| formula | symmetry | theory | result |
|---|---|---|---|
| orthorhombic In2Al2N3P | Pmm2 | MGGAC | calculated smallest valence-to-conduction band gap at the same k-point 0.733 eV |
| monoclinic cadmium pyroantimonate (Cd2Sb2O7) | C2/m | HSE06 | formation energy from the elements -1.2 eV per atom |